DFT results

HSE06 hybrid DFT predicts that monoclinic LaYI2Cl4 (C2) has an average volume per atom of 43.0 Å3/atom.

r2SCAN+rVV10 predicts that triclinic N2S4O2 (P-1) has a computed min. direct gap of 2.48 eV.

HSE06 with spin-orbit coupling where it matters, averaged at 300 K, over all directions gives orthorhombic Mg6ZnAlSbTe7 (Pma2) (carriers: holes) a direction-averaged hole mass from HSE06 of 0.57 m_e.

the study of a defect (r2SCAN+rVV10, against HSE06's band edges) gives a substitutional phosphorus impurity at the sulfur site (P(S)) in orthorhombic HgZn2Be2S5 (Cmc21) an E_form (mid-gap Fermi level, growth conditions favoring the defect) of 1.12 eV.